## CaRhNiSi₂ (I4̄m2, no. 119), +2.4% uniaxial strain along [110]
SevenNet-l3i5 (machine-learned potential) results
mean atomic volume: 16.4 Å3/atom

## OsPt2 (P-3m1)
GGA-PBEsol results
mean atomic volume: 14.6 Å3/atom

## thallium(I) hexafluoroantimonate (TlSbF₆) (R3̄, no. 148)
MS-B86bl results
formation energy from the elements: -2.14 eV per atom

## InAl₂BP₄ (R3m, no. 160)
r²SCAN results
theoretical density: 3.213 g/cm3
mean nearest-neighbor separation: 2.249 Å
cell length a: 3.798 Å
c lattice constant: 37.67 Å
average first-shell bond length around the P site: 2.315 Å